Computed values

Formula & Symmetry & System & Method & Remark & Result \\
\hline
Ag1 Ni1 & P6̄m2, No. 187 & - & DFT (PBE) & doubtful & near-Fermi-level density of states (DOS, window half-width ≈ 0.2 eV) 1.050 states/eV per atom; spin polarization around the Fermi energy -43.13 % \\
δ′-NbN & - & - & DFT (PBE) & - & near-Fermi-level density of states (DOS, window half-width ≈ 0.2 eV) 0.302 states/eV per atom; average Fermi velocity 4.411 10⁵ m/s; total energy with respect to the WC structure type 153.5 meV atom⁻¹ \\
Al2 N1 P2 Sb1 & I4̄m2, No. 119 & - & DFT (r2SCAN) & doubtful & near-Fermi-level density of states (DOS, window half-width ≈ 0.2 eV) 0.212 states/eV per atom \\
purple plague (AuAl₂) & - & - & DFT (PBEsol) & - & near-Fermi-level density of states (DOS, window half-width ≈ 0.2 eV) 0.301 states/eV per atom; average Fermi velocity 10.96 10⁵ m/s; Voigt–Reuss–Hill shear modulus 41.95 GPa; isotropic Young's modulus in the Voigt–Reuss–Hill (VRH) scheme 112.3 GPa; C11 154.7 GPa; C12 95.81 GPa \\
Mn1 S1 & P6₃/mmc, No. 194 & under 2.5 GPa pressure & DFT (PBE) & doubtful & near-Fermi-level density of states (DOS, window half-width ≈ 0.2 eV) 0.381 states/eV per atom \\
Ag1 Cd2 Sr1 & P4/mmm, No. 123 & at the lattice parameters of SrIn₂Ag & DFT (PBEsol) & doubtful & near-Fermi-level density of states (DOS, window half-width ≈ 0.2 eV) 0.479 states/eV per atom \\
Si4 Ta1 Ti3 & Pmmm, No. 47 & ε_[100] = +0.8%, uniaxial & DFT (PBEsol) & - & near-Fermi-level density of states (DOS, window half-width ≈ 0.2 eV) 0.586 states/eV per atom; E(ε) − E(0) 0.500 meV atom⁻¹; applied uniaxial stress (σ > 0 for tension) 1.263 GPa \\
PbCdSiTe4 & R3m & - & DFT (PBEsol) & - & near-Fermi-level density of states (DOS, window half-width ≈ 0.2 eV) 0.545 states/eV per atom \\
L21 ScCu₂In & - & - & DFT (r2SCAN) & - & near-Fermi-level density of states (DOS, window half-width ≈ 0.2 eV) 0.355 states/eV per atom; average Fermi velocity 6.433 10⁵ m/s \\
NiGe & Pm-3m & - & TPSS & - & near-Fermi-level density of states (DOS, window half-width ≈ 0.2 eV) 0.498 states/eV per atom; average Fermi velocity 6.557 10⁵ m/s \\
Ba1 Cl1 Sb1 Sn1 & Amm2, No. 38 & at the lattice parameters of PbSnSbCl & DFT (LDA) & - & near-Fermi-level density of states (DOS, window half-width ≈ 0.2 eV) 0.284 states/eV per atom; average Fermi velocity 7.099 10⁵ m/s \\
Br1 O1 V1 & - & 2D form, in-plane εxx = εyy = +0.75% & DFT (PBEsol) & - & near-Fermi-level density of states (DOS, window half-width ≈ 0.2 eV) 0.790 states/eV per atom; spin polarization around the Fermi energy 99.13 %; max. atomic spin moment ms 1.485 μB; E(ε) − E(0) 1.105 meV atom⁻¹; mean normal membrane stress (tension positive) 1.201 N/m \\
C1 Mo2 N3 Ti2 & Imm2, No. 44 & shear strain of +4.5% between the [001] and [100] directions & DFT (PBEsol) & - & near-Fermi-level density of states (DOS, window half-width ≈ 0.2 eV) 0.358 states/eV per atom; E(ε) − E(0) 11.26 meV atom⁻¹; shear stress 8.273 GPa \\
Au1 I6 In1 K2 & P4/mmm, No. 123 & under 6 GPa pressure & r²SCAN+rVV10 & doubtful & near-Fermi-level density of states (DOS, window half-width ≈ 0.2 eV) 0.088 states/eV per atom \\
Cu1 S1 Se1 V1 & Pmm2, No. 25 & - & DFT (LDA) & - & near-Fermi-level density of states (DOS, window half-width ≈ 0.2 eV) 0.444 states/eV per atom; average Fermi velocity 2.539 10⁵ m/s; spin polarization around the Fermi energy 98.91 %; max. atomic spin moment ms 2.201 μB \\
La2Ni2Ga3Al & Amm2 & +1.5% biaxial strain in the (010) plane & r²SCAN+rVV10 & - & near-Fermi-level density of states (DOS, window half-width ≈ 0.2 eV) 0.632 states/eV per atom; E(ε) − E(0) 5.002 meV atom⁻¹; mean in-plane normal stress in the tension-positive convention 2.753 GPa \\